## gas-phase protolysis Co(Me-amd)2 + HCOOH → Co(Me-amd)(HCOO) + HMe-amd, HMe-amd: N,N'-dimethylacetamidine, Me-amd: N,N'-dimethylacetamidinate
collision theory for hard spheres 5 Å across results
remark: not checked against measurements; no saddle was found, and the real rate may be far lower
log10 k∞ at 100 °C (upper limit, k∞ in cm³ molecule⁻¹ s⁻¹): -9.4
log10 k∞ at 200 °C (upper limit, k∞ in cm³ molecule⁻¹ s⁻¹): -9.4
log10 k∞ at 300 °C (upper limit, k∞ in cm³ molecule⁻¹ s⁻¹): -9.4
log10 k∞ at 400 °C (upper limit, k∞ in cm³ molecule⁻¹ s⁻¹): -9.3

## the gas-phase ligand exchange TiH2F2 + BH3 → TiH3F + BH2F
collision-limit rate theory on CCSD(T)//ωB97X-D3(BJ) results
remark: not checked against measurements; no saddle was found, and the real rate may be far lower; the pair may be trapped as a complex
log10 k∞ at 100 °C (upper limit, k∞ in cm³ molecule⁻¹ s⁻¹): -21.1
log10 k∞ at 200 °C (upper limit, k∞ in cm³ molecule⁻¹ s⁻¹): -18.4
log10 k∞ at 300 °C (upper limit, k∞ in cm³ molecule⁻¹ s⁻¹): -16.7
log10 k∞ at 400 °C (upper limit, k∞ in cm³ molecule⁻¹ s⁻¹): -15.5